[r²SCAN] orthorhombic ScMgGeAs (Cmcm): calculated density = 4.32 g/cm³, cohesive energy per atom = 3.86 eV/atom, total DOS at the Fermi energy = 0.285 per eV per atom
[r²SCAN] triclinic NaGdCd10O8S4 (P1) (remark: the magnetic order is undecided): maximum on-site magnetic moment = 6.82 μB, magnetisation μ_0M = 0.18 T, ferromagnetic stabilization energy relative to the lowest competing magnetic order = 0.0 meV per magnetic atom
[HSE] Mg4CdTe5 (P21): calculated energy band gap = 2.99 eV
[r2SCAN+U] Zn4FeAlO7 (P2/m): bulk modulus = 58 GPa
[r²SCAN] orthorhombic TiGe (Pnma): formation enthalpy = -0.63 eV/atom
[HSE06+D3] Pb2UO5 (P21/c): magnetization M = 0.00 μ_B/atom
[r2SCAN+rVV10] CsInSe2 (C2/c): calculated density = 4.63 g/cm³, signed distance to the hull of all other phases (positive above) = 53 meV per atom, cohesive energy per atom = 3.31 eV/atom
[r²SCAN] orthorhombic CuMoO4 (Cmcm): maximum on-site magnetic moment = 0.67 μB, magnetisation μ_0M = 0.00 T, ferromagnetic stabilization energy relative to the lowest competing magnetic order = -23 meV per magnetic atom
[r²SCAN] Sc17Co15 (Fm-3m): G = 59 GPa, Young's modulus = 146 GPa
[r2SCAN+rVV10] tetragonal Ag8Te (P4/nmm): bulk modulus = 89 GPa
[r²SCAN] rhombohedral Ca2BiSbO6 (R3): self-trapping energy of the hole polaron = 0.75 eV, self-trapped hole level depth = 1.68 eV
[r²SCAN] SrCrO3 (P4/mmm): G = 120 GPa, Young's modulus = 297 GPa
[r²SCAN] Sc5Ni2Sn (I4/mcm): calculated density = 4.76 g/cm³, signed distance to the hull of all other phases (positive above) = 31 meV per atom, cohesive energy per atom = 4.56 eV/atom, total DOS at the Fermi energy = 1.04 per eV per atom
[r²SCAN] hexagonal ScHf3Ti5 (P-62m): magnetization M = 0.04 μ_B/atom
[r²SCAN] BaSc2HfInCO (P4/nmm): bulk modulus = 54 GPa
[r2SCAN+rVV10] rhombohedral TlGaF6 (R-3) (remark: or more): minimum CB to CB+1 separation ΔE_min around the CBM = 5.00 eV, energy of the next band above the CBM at the same k-point, relative to the CBM = 5.00 eV